Calculated properties

crystal & symmetry & case & functional & remark & result \\
\hline
Hf1 O8 Ti3 & P2/c & Ru substitutional on Ti (Ru_Ti) & the study of a defect in HSE06 (with r2SCAN's lattice and size correction) & - & defect's donor level by HSE06, below the conduction-band bottom 2.47 eV; defect's acceptor level by HSE06, above the valence-band top 2.58 eV; defect's deepest level by HSE06, from the nearer band edge 2.02 eV \\
As4 O9 Sm2 & P1̄ & Zr substitutional on As (Zr_As) & the study of a defect in HSE06 (with r2SCAN's lattice and size correction) & 4f levels left out & defect's donor level by HSE06, below the conduction-band bottom 1.41 eV; defect's acceptor level by HSE06, above the valence-band top 3.25 eV; defect's deepest level by HSE06, from the nearer band edge 1.41 eV \\
alpha-La₂WO₆ & - & Cl substitutional on O (Cl_O) & the study of a defect in HSE06 (in r2SCAN's lattice) & - & defect's donor level by HSE06, below the conduction-band bottom 0.90 eV; defect's deepest level by HSE06, from the nearer band edge 0.90 eV \\
Ag3PS4 & Pmn21 & Pt on Ag's site & the study of a defect in HSE06 (with r2SCAN's lattice and size correction) & - & defect's donor level by HSE06, below the conduction-band bottom 1.71 eV; defect's acceptor level by HSE06, above the valence-band top 1.20 eV; defect's deepest level by HSE06, from the nearer band edge 1.06 eV \\
Er4 O12 Zr3 & P1̄ & Mo substitutional on Zr (Mo_Zr) & the study of a defect in HSE06 (with r2SCAN's lattice and size correction) & 4f levels left out & defect's donor level by HSE06, below the conduction-band bottom 2.75 eV; defect's acceptor level by HSE06, above the valence-band top 3.92 eV; defect's deepest level by HSE06, from the nearer band edge 2.75 eV \\
Be1 P4 Si2 Zn1 & I4̄ & Co interstitial (Coᵢ) & the study of a defect in HSE06 (with r2SCAN's lattice and size correction) & - & defect's donor level by HSE06, below the conduction-band bottom 0.76 eV; defect's deepest level by HSE06, from the nearer band edge 0.76 eV \\
arsenolite (As4O6) & Fd-3m & Sn on As's site & the study of a defect in HSE06 (with r2SCAN+rVV10's lattice and size correction) & - & defect's donor level by HSE06, below the conduction-band bottom 4.44 eV; defect's acceptor level by HSE06, above the valence-band top 2.31 eV; defect's deepest level by HSE06, from the nearer band edge 2.31 eV \\
GaAlSe3 & Cc & F on Se's site & the study of a defect in HSE06 (with r2SCAN+rVV10's lattice and size correction) & - & defect's donor level by HSE06, below the conduction-band bottom 1.01 eV; defect's acceptor level by HSE06, above the valence-band top 1.52 eV; defect's deepest level by HSE06, from the nearer band edge 1.01 eV \\
Mg6 S1 Se5 & C2/m & Mo substitutional on Mg (Mo_Mg) & the study of a defect in HSE06 (with r2SCAN's lattice and size correction) & - & defect's donor level by HSE06, below the conduction-band bottom 0.18 eV; defect's deepest level by HSE06, from the nearer band edge 0.18 eV \\
Ge4 S3 Se1 & P1̄ & In substitutional on Ge (In_Ge) & the study of a defect in HSE06 (with r2SCAN+rVV10's lattice and size correction) & - & defect's donor level by HSE06, below the conduction-band bottom 1.15 eV; defect's acceptor level by HSE06, above the valence-band top 0.64 eV; defect's deepest level by HSE06, from the nearer band edge 0.64 eV \\
Al1 In1 P2 & P4̄m2 & Au substitutional on In (Au_In) & the study of a defect in HSE06 (with r2SCAN's lattice and size correction) & - & defect's donor level by HSE06, below the conduction-band bottom 2.01 eV; defect's acceptor level by HSE06, above the valence-band top 0.65 eV; defect's deepest level by HSE06, from the nearer band edge 1.01 eV \\
Cd1 Mg3 Te4 & P4̄m2 & vanadium substitutional on Mg & the study of a defect in HSE06 (in r2SCAN+rVV10's lattice) & - & defect's donor level by HSE06, below the conduction-band bottom 1.82 eV; defect's deepest level by HSE06, from the nearer band edge 0.95 eV \\
YScN2 & R-3m & Hf on Sc's site & a hydrogen-like model (on r2SCAN's band mass) & a hydrogen-like estimate & defect's donor level by HSE06, below the conduction-band bottom 0.00 eV; defect's deepest level by HSE06, from the nearer band edge 0.00 eV \\
Pb8Zr5Ti3O24 & Pm & interstitial Br & the study of a defect in HSE06 (in r2SCAN's lattice) & - & defect's donor level by HSE06, below the conduction-band bottom 2.55 eV; defect's acceptor level by HSE06, above the valence-band top 1.11 eV \\
Bi2MgO4 & C2/m & Sn on Bi's site & the study of a defect in HSE06 (with r2SCAN's lattice and size correction) & - & defect's donor level by HSE06, below the conduction-band bottom 1.18 eV; defect's acceptor level by HSE06, above the valence-band top 2.13 eV; defect's deepest level by HSE06, from the nearer band edge 1.18 eV \\
Mg4 S1 Se3 & R3m & Sb substitutional on Mg (Sb_Mg) & the study of a defect in HSE06 (with r2SCAN+rVV10's lattice and size correction) & - & defect's donor level by HSE06, below the conduction-band bottom 1.48 eV; defect's acceptor level by HSE06, above the valence-band top 2.89 eV; defect's deepest level by HSE06, from the nearer band edge 1.48 eV \\
Bi1 Sb1 Se3 & Pnma & vanadium substitutional on Sb & the study of a defect in HSE06 (with r2SCAN+rVV10's lattice and size correction) & - & defect's donor level by HSE06, below the conduction-band bottom 1.10 eV; defect's acceptor level by HSE06, above the valence-band top 0.79 eV; defect's deepest level by HSE06, from the nearer band edge 0.65 eV \\
tetradymite (Bi₁₄Te₁₃S₈) & R3̄ & W substitutional on Bi (W_Bi) & the study of a defect in HSE06 (with r2SCAN+rVV10's lattice and size correction) & - & defect's donor level by HSE06, below the conduction-band bottom 0.21 eV; defect's deepest level by HSE06, from the nearer band edge 0.38 eV \\
O8 Ti3 Zn2 & P4₃32 & C interstitial (Cᵢ) & the study of a defect in HSE06 (with r2SCAN's lattice and size correction) & - & defect's donor level by HSE06, below the conduction-band bottom 0.90 eV; defect's acceptor level by HSE06, above the valence-band top 3.59 eV; defect's deepest level by HSE06, from the nearer band edge 1.04 eV \\
cubic pyrochlore Sc₂Ge₂O₇ & - & Sb substitutional on Ge (Sb_Ge) & the study of a defect in HSE06 (with r2SCAN's lattice and size correction) & - & defect's donor level by HSE06, below the conduction-band bottom 1.25 eV; defect's acceptor level by HSE06, above the valence-band top 4.35 eV; defect's deepest level by HSE06, from the nearer band edge 1.25 eV \\
forsterite (Mg2SiO4) & Pnma & Mg on Si's site & the study of a defect in HSE06 (on r2SCAN's structures) & - & defect's donor level by HSE06, below the conduction-band bottom 5.99 eV; defect's acceptor level by HSE06, above the valence-band top 1.51 eV; defect's deepest level by HSE06, from the nearer band edge 2.53 eV \\
ZrSnO3 & R-3 & interstitial Co & the study of a defect in HSE06 (with r2SCAN+rVV10's lattice and size correction) & - & defect's donor level by HSE06, below the conduction-band bottom 0.83 eV; defect's acceptor level by HSE06, above the valence-band top 2.15 eV; defect's deepest level by HSE06, from the nearer band edge 0.83 eV \\